Calculated properties

At the r2SCAN level, a neutral niobium vacancy in ordered Ba0.5Sr0.5NbO3 (P4/mmm) (30-atom supercell, referenced to the pure elements) (remark: doubtful: it includes the strain energy of another functional's geometry) shows a defect formation energy of 2.54 eV.